DFT results

Calculations on barium metaphosphate (space group No. 15) (same cell size and shape as BaAs2O6) with HSE06 yield a computed band-gap energy of 6.31 eV. Calculations on Ba2BiPO6 (space group No. 225) with r²SCAN yield a conduction-band effective mass of 0.42 m₀. With PBEsol, we obtain for Ga6As3P2Sb (space group No. 8) (uniaxial ε_[001] = +3%, ε_⊥ = 0) a ΔE vs. the undeformed cell of 7.861 meV atom⁻¹ and a uniaxial stress σ (positive in tension) of 3.726 GPa. Calculations on B2 IrAl (space group No. 221) with revTPSS yield a DOS within ~0.2 eV of E_F of 0.240 states/eV per atom.